- Ir in place of one Rh atom 1.8 Å below the Rh(100) surface: rev-vdW-DF2 h_Ir above the clean-surface top atomic plane -1.81 Å, off-site relaxation distance of iridium 0.02 Å, minimum Ir–Rh interatomic distance 2.64 Å, Bader charge of the iridium atom -0.06 e, maximum host-atom displacement 0.01 Å